{"compound": "Cu2CdSiSe4", "space_group": "Pmn21", "method": "r2SCAN", "B/G": 2.58, "compressional wave velocity [km s⁻¹]": 4.31, "shear wave velocity [km s⁻¹]": 2.18, "mean sound speed [km s⁻¹]": 2.44, "Debye temperature θ_D [K]": 258, "minimum phonon thermal conductivity [W/m-K]": 0.61}